r2SCAN run on 4H-SiC (P63mc) with Ga on 2.78% of the C sites (1.3×10²¹ cm⁻³), periodic array of neutral dopants, site beside 4 Si (hexagonal), at the undoped r2SCAN lattice, site symmetry 3m, no spin-orbit coupling (remark: not checked against measurements; another form is close in energy, and other methods may prefer it; the valence band edge is ill-defined) finished: calculated mean energy of the third-lowest majority-spin impurity band in the gap (above the valence band edge) = 1.01 eV, calculated bottom of the third-lowest majority-spin impurity band in the gap (above the valence band edge) = 0.67 eV, calculated top of the third-lowest majority-spin impurity band in the gap (above the valence band edge) = 1.28 eV, filling of the third-lowest majority-spin impurity band in the gap = 95 %, share on Ga of the third-lowest majority-spin impurity band in the gap = 30 %, share on Ga's neighbors of the third-lowest majority-spin impurity band in the gap = 24 %